With WC, we obtain for HfAlNbN3 [P-3m1] (P-3m1 chemical order, 33% hetero-pairs) (remark: doubtful: it includes the strain energy of another functional's geometry) an energy difference ΔE with respect to the P3m1 ordered configuration of 16.94 meV per atom.

With HSEsol+SOC, we obtain for HfZr3Pb2As2 [P-6m2] (remark: doubtful: it includes the strain energy of another functional's geometry) an energy difference ΔE with respect to the P3m1 ordered configuration of 0.016 meV per atom.

Calculations on Hf3NbC2Si2 [P-3m1] (P-3m1 chemical order, 0% hetero-pairs) with DFT-PBEsol (remark: doubtful) yield an energy difference ΔE with respect to the P3m1 ordered configuration of -5.801 meV per atom.

Calculations on Ti3VC2P2 [P-3m1] with hybrid DFT (HSE06) (remark: doubtful: it includes the strain energy of another functional's geometry) yield an energy difference ΔE with respect to the P3m1 ordered configuration of 0.776 meV per atom.

With PET-OMAD-S+D3(BJ) (machine-learned potential), we obtain for WSSe [P-6m2] (P-6m2 chemical order, 7% hetero-pairs) an energy difference ΔE with respect to the P3m1 ordered configuration of 0.190 meV per atom.

Calculations on Th2NAsO [P2/m] with DFT-PBEsol yield an energy difference ΔE with respect to the P3m1 ordered configuration of 0.375 meV per atom.

With TM, we obtain for Hf3TiP4 [P-6m2] (P-6m2 chemical order, 0% hetero-pairs) (remark: doubtful: it includes the strain energy of another functional's geometry) an energy difference ΔE with respect to the P3m1 ordered configuration of 1.352 meV per atom.

Calculations on AgAuCu3In [P-3m1] (P-3m1 chemical order, 100% hetero-pairs) with OFR2 (remark: doubtful: it includes the strain energy of another functional's geometry) yield an energy difference ΔE with respect to the P3m1 ordered configuration of 4.068 meV per atom.

Calculations on TiAlN2 [Pmmn] with r²SCAN-L (remark: doubtful: it includes the strain energy of another functional's geometry) yield an energy difference ΔE with respect to the P3m1 ordered configuration of -113.6 meV per atom.

Calculations on Hf3TaAl2C2 [P-3m1] (P-3m1 chemical order, 17% hetero-pairs) with DFT (LDA) (remark: doubtful: it includes the strain energy of another functional's geometry) yield an energy difference ΔE with respect to the P3m1 ordered configuration of 0.219 meV per atom.

Calculations on Zr3NbGa2C2 [P-3m1] (P-3m1 chemical order, 0% hetero-pairs) with OFR2 (remark: doubtful: it includes the strain energy of another functional's geometry) yield an energy difference ΔE with respect to the P3m1 ordered configuration of 9.542 meV per atom.

With AM05, we obtain for Hf3TiC2S2 [P-3m1] (P-3m1 chemical order, 5% hetero-pairs) (remark: doubtful: it includes the strain energy of another functional's geometry) an energy difference ΔE with respect to the P3m1 ordered configuration of 0.120 meV per atom.

Calculations on Mg2HgCdSe4 [P3] with PBE0 (remark: doubtful: it includes the strain energy of another functional's geometry) yield an energy difference ΔE with respect to the P3m1 ordered configuration of 0.281 meV per atom.

Calculations on Mg2SeTe [Pmn2_1] (Pm chemical order, 50% hetero-pairs) with DFT (r2SCAN) (remark: doubtful: a label or description may not fit the structure that was computed) yield an energy difference ΔE with respect to the P3m1 ordered configuration of -6.477 meV per atom.

With BEEF-vdW, we obtain for Hf3ZrIn2C2 [P-3m1] (P-3m1 chemical order, 17% hetero-pairs) (remark: doubtful: it includes the strain energy of another functional's geometry) an energy difference ΔE with respect to the P3m1 ordered configuration of 0.014 meV per atom.